r2SCAN+rVV10 gives KAs2Te (Pnma) (remark: the crystal is unstable) an energy released on O<sub>2</sub> uptake of 5.06 eV per molecule.
r2SCAN gives the (010) facet of ScMgAl (Cmmm) a specific surface energy of 1.09 J m⁻².
r2SCAN+rVV10 gives CrVI<sub>4</sub> (Imma) a net magnetization of 1.17 μB per atom.
r2SCAN predicts that SrRuSi (P4/nmm) has a mass density of 4.70 g cm⁻³, a signed distance to the hull of all other phases (positive above) of -36 meV/atom, a cohesive energy (E<sub>coh</sub>) of 4.90 eV per atom and a DOS(E<sub>F</sub>) of 0.28 per eV per atom.
r2SCAN gives yttrium titanium tantalum oxide (YTiTaO<sub>6</sub>) (Pc) a volume per atom of 11.7 Å3/atom.
r2SCAN gives YCo2 (P6/mmm) a maximum local magnetic moment of 1.65 Bohr magnetons, a magnetisation μ<sub>0M</sub> of 0.00 T, an absolute DOS spin polarization at E<sub>F</sub> of 0.0 % and an energy gain of the FM state over the most stable alternative spin configuration of -55 meV per magnetic atom. Experiment gives YCo2 (amorphous) a saturation moment per atom of 1.07 μB (approximate, moment per Co atom).
r2SCAN+rVV10 gives Tl<sub>2</sub>Si<sub>2</sub>Te<sub>5</sub> (C2/c) a formation enthalpy of -0.17 eV per atom.
r2SCAN gives Li<sub>4</sub>MgCrN<sub>4</sub> (I-42m) (non-spin-polarized) a computed energy gap of 1.25 eV.
r2SCAN+rVV10 predicts that Pb5Bi2O8 (P4mm) has a computed energy gap of 1.37 eV.
optB86b-vdW predicts that Si2HBr (P3m1) has a net magnetization of 0.00 μB per atom.
r2SCAN+rVV10 gives BaCdTe<sub>2</sub> (I4/mcm) a formation enthalpy of -1.29 eV per atom.
r2SCAN predicts that K2LaNbO5 (P4/nmm) has a mass density of 4.18 g cm⁻³, a signed distance to the hull of all other phases (positive above) of 18 meV/atom and a cohesive energy (E<sub>coh</sub>) of 5.79 eV per atom.